{"compound": "GaAl₂As₃ (101̄0) surface", "space_group": "P6₃mc, #186", "system": "3.5 Å thick", "method": "hybrid DFT (HSE06)", "theoretical band gap [eV]": 2.92}
{"compound": "Fe₃Al₂Si₃", "space_group": "P1̄, #2", "system": "point defect Sn_Al (15-fold site), 1 in every 8 substituted", "method": "DFT (r2SCAN)", "remark": "doubtful", "lattice constant a [Å]": 4.588, "lattice constant b [Å]": 6.320, "lattice constant c [Å]": 7.467, "mean distance from the doped site to its 15 nearest neighbours [Å]": 2.836, "change in volume per atom [%]": 2.251}